Computed values

orthorhombic Ag$_2$GeTe$_2$Se (space group Imm2), (010) facet, sites: 1 by RPA, on RPBE's structures (remark: relaxed again to a volume 10% larger than its try's) -> adsorption energy of OOH in the random phase approximation 4.24 eV